According to HSE06@PBE, a (11-20) slab of hexagonal Li3As [P6/mmm, hexagonal] (6.8 Å film) has an electron affinity of 3.16 eV.

According to HSE06, a (001) slab of galena (PbS) [Fm-3m, cubic] (9.0 Å film) has an electron affinity of 3.35 eV. In the lab, PbS (Fm-3m) shows an electron affinity of 4.6 eV (300 K).